Calculated properties

[LDA] Sc2Se in Pnma, (100) surface plane, film thickness 10.8 Å: work function = 3.70 eV
[r2SCAN] LaPt2SnP in P4/nmm, (110) surface, 4.5 Å film: work function = 4.06 eV
[HSE06] CaMgY2, (110) film, slab thickness of about 8 Å, surface indexed in the ordered cell: work function = 3.07 eV
[TASK] YCuSb2 in P4/nmm, (100) surface plane, film thickness 4.3 Å (remark: doubtful): work function = 4.04 eV
[r2SCAN+SOC] TaNb2Ru5 in Pbam, (100) surface, 13.5 Å film: work function = 4.15 eV
[LDA] AgCu4 in P4/mmm, (110) surface plane, film thickness 7.6 Å: work function = 4.90 eV
[r2SCAN] Pt2ZnGe2, (11-20) film, about 9 Å thick (on the ordered crystal's own axes): work function = 4.55 eV
[HSE06] Li3YAs2, (10-10) film, film thickness ~11 Å, plane indexed on the ordered lattice, In replacing the outermost Li atoms (remark: doubtful: this k-mesh is coarse for a metal): work function = 4.92 eV
[r2SCAN] VW4Si3 in I4/mcm, (101) surface plane, film thickness 6.4 Å: work function = 4.57 eV
[HSE03] Sc5GeSe5 in C2/m, (100) surface plane, film thickness 5.7 Å: work function = 3.91 eV
[PBEsol] Sc4Ru3Fe in I4/mmm, (100) surface plane, film thickness 8.9 Å: work function = 4.09 eV
[HSEsol] Ti4NiAl7 in Immm, (001) surface, 6.0 Å film: work function = 4.45 eV
[r2SCAN+SOC] Y2PTe in R-3m, (11-20) surface, 6.1 Å film: work function = 3.22 eV
[SCAN+rVV10] Pd2In3 in P-3m1, (11-20) surface plane, film thickness 6.8 Å: work function = 4.52 eV
[r2SCAN+rVV10] RhNi2Te6 in P-31m, (10-10) surface, 11.6 Å film: work function = 5.10 eV
[PBEsol] Cr in Pm-3n, (001) surface plane, film thickness 10.7 Å: work function = 4.92 eV [measured: Cr (bcc, Im-3m): work function = 4.45 eV]
[r2SCAN] FeCo8 in I4/mmm, (100) surface, 3.7 Å film: work function = 4.26 eV
[r2SCAN] Hf2WSi2 in P4/mbm, (100) surface plane, film thickness 9.9 Å: work function = 4.11 eV
[HSE03] CrTiHfN3 in P3m1, (11-20) surface plane, film thickness 4.6 Å (remark: not the ground state; doubtful: this k-mesh is coarse for a metal): work function = 3.62 eV
[MVS] TiPt2Al4 in R-3m, (11-20) surface plane, film thickness 10.7 Å (remark: doubtful): work function = 4.61 eV
[r2SCAN] CaPd2Au4 in I4/mmm, (101) surface plane, film thickness 4.2 Å: work function = 5.05 eV
[vdW-DF-C09] LaBr2 in R3m, sheet, 2 layers: work function = 4.18 eV
[r2SCAN+SOC] TaMoTe4 in Pmn21, sheet, 2-layer-thick film (remark: doubtful): work function = 5.00 eV
[r2SCAN] Sc2Au4ZnGa in R-3m, (10-10) surface, 4.0 Å film: work function = 3.97 eV
[r2SCAN+rVV10] V4Al5 in I4/mmm, (001) surface, 3.5 Å film: work function = 4.36 eV
[HSE06] Fe4Co3PtNi2 in Amm2, (010) surface, 3.6 Å film: work function = 4.31 eV
[HSE06] FeCo3Ga2 in P4/mmm, (110) surface plane, film thickness 6.0 Å (remark: doubtful): work function = 4.63 eV
[vdW-DF-C09] LaSc2Ga4 in Immm, (001) surface plane, film thickness 8.8 Å: work function = 2.91 eV
[PBEsol] Ce2Si7 in Cmmm, (110) surface plane, film thickness 5.7 Å: work function = 3.99 eV
[N12] ScPd4Au5 in P-1, (001) surface plane, film thickness 12.1 Å: work function = 4.67 eV
[r2SCAN+rVV10] SrAu6Si in R-3m, (10-10) surface, 5.8 Å film: work function = 4.39 eV
[r2SCAN] Mg3Au2In in Pmc21, (110) surface plane, film thickness 11.9 Å: work function = 3.85 eV